With DFT-r2SCAN, we obtain for monoclinic Ca<sub>4</sub>PCl<sub>5</sub> [C2/m] (on the lattice of Ca4PBr5) a minimum optical phonon frequency ω<sub>min</sub> at the Γ point (imaginary modes negative) of 60.36 cm-1, an orientationally averaged electronic relative permittivity ε<sub>r</sub>,∞ of 3.070 and a mean long-wavelength refractive index of 1.752.